Simulation summary

formula	method	remark	formation energy when neutral (from bcc Nb, bcc Mo and α-S) [eV]
Nb on Mo's site beside a vacancy of S in free-standing monolayer 2H-MoS2	rev-vdW-DF2	not checked against measurements	2.47